First-principles data

crystal	symmetry	case	method	net spin on all the B atoms [electrons]	net spin on all the Be atoms [electrons]	net spin on all the N atoms [electrons]
BN	F-43m	Be on B's site next to a vacancy of N, charge -1, spin 1/2, about Cs symmetry	PBEsol on HSE06 geometries	0.79	0.04	0.17